Q: What does r²SCAN give for ruthenium tetraboride (RuB4) in Pmmn?
A: The elastic tensor component C11 is 568 GPa, the elastic tensor component C12 is 118 GPa, the elastic tensor component C13 is 44.4 GPa, the elastic tensor component C22 is 597 GPa, the elastic tensor component C23 is 227 GPa and the elastic tensor component C33 is 603 GPa.

Task: estimate the r²SCAN result for Mg4Cu2Zn3 in C2/m.
Answer: elastic tensor component C46 -20.3 GPa

Task: estimate the r²SCAN result for La2Ga3Si in Pmm2.
Answer: elastic tensor component C44 63.8 GPa, elastic tensor component C55 70.3 GPa and elastic tensor component C66 64.9 GPa

Task: estimate the r2SCAN+rVV10 result for BaCaAuSb in F-43m.
Answer: elastic tensor component C11 83.8 GPa, elastic tensor component C12 21.6 GPa and elastic tensor component C44 7.9 GPa

Task: estimate the r²SCAN result for Sc2Ga2Al3 in C2/m.
Answer: elastic tensor component C46 -1.5 GPa

Q: What does r²SCAN give for Y2Ir2Ga in C2/c?
A: The elastic tensor component C44 is 31.9 GPa, the elastic tensor component C55 is 40.9 GPa, the elastic tensor component C66 is 40.8 GPa, the elastic tensor component C15 is -21.1 GPa, the elastic tensor component C25 is 12.6 GPa and the elastic tensor component C35 is 0.0 GPa.

Task: estimate the r²SCAN result for LaNi2Al in Pmmn.
Answer: elastic tensor component C44 3.5 GPa, elastic tensor component C55 27.2 GPa and elastic tensor component C66 42.7 GPa

Task: estimate the r²SCAN result for Sn(SO4)2 in P21/c.
Answer: elastic tensor component C11 110 GPa, elastic tensor component C12 26.4 GPa, elastic tensor component C13 32.3 GPa, elastic tensor component C22 123 GPa, elastic tensor component C23 -4.8 GPa and elastic tensor component C33 136 GPa